First-principles data

Crystal & Space group & Case & Method & E(ε) − E(0) [meV/atom] & Average in-plane stress (tensile positive) [GPa] \\
\hline
Hf3TiNb2N6 & P-3m1 & -0.75% biaxial strain in the (0001) plane & PET-OMat-S (machine-learned potential) & 1.502 & -2.899 \\